First-principles data

bare W(110) vs. amorphous Si3N4 (4.3 nm⁻² NH2, 4.3 nm⁻² NH), initial uptake of bis(tert-butylimido)bis(dimethylamido)molybdenum after the inhibitor butanal (100 Pa; a layer with a one-molecule gap in each cell wherever it stays), P_prec = 10 Pa by transition-state theory on r²SCAN+rVV10 (no better than guessing on published processes) (remark: this method missed its lab check on sticking probabilities; first steps on ideal surfaces, not a film's selectivity; one patch of a glass that a learned potential made; the limits are for a further step that takes 1 s or no time; the slab has a lower form; this approach missed its lab check on selectivity; uptake on W(110) is rough) -> lower limit of log10 of the uptake-rate ratio W(110)/Si3N4 at 350 °C -11.9, log10(uptake rate on W(110) / uptake rate on Si3N4) at 350 °C, upper limit -10.4